{"formula": "zinc blende BP", "sg": "F-43m, cubic", "case": "oxygen atom occupying a phosphorus lattice site, charge +1", "xc": "HSE", "d_O–B (3 nearest B) [Å]": 1.65, "O–B stretching force constant for the 3 nearest B neighbors [eV/Å²]": 1.6, "interatomic distance r(O–B) to the 4th closest B atom [Å]": 2.68, "bond-stretching force constant k between O and its 4th closest B atom [eV/Å²]": -1.7}
{"formula": "BN", "sg": "F-43m", "case": "interstitial O, charge -2", "xc": "r²SCAN", "d_O–B (4 nearest B) [Å]": 1.48, "O–B stretching force constant for the 4 nearest B neighbors [eV/Å²]": 7.8, "d_O–N (6 nearest N) [Å]": 2.01, "O–N stretching force constant for the 6 nearest N neighbors [eV/Å²]": 20.5}
{"formula": "cubic BAs", "case": "oxygen interstitial, neutral", "xc": "r²SCAN", "d_NN(O–B) [Å]": 1.38, "d_NN(O–As) [Å]": 1.72, "O–As distance to the 2nd nearest As atom [Å]": 2.40, "distance from O to each of its 2nd to 3rd closest B neighbors [Å]": 2.67}